Al1 C1 Fe1 La2 (P4/mmm) by HSE06 -> electronic density of states near the Fermi level (within about 0.4 eV) 0.564 states/eV per atom, spin polarization near E_F 17.63 %, highest spin magnetic moment among all atomic sites 2.869 Bohr magnetons
Ta2NbCo9 (R-3m) by HSEsol -> calculated band gap 0.00 eV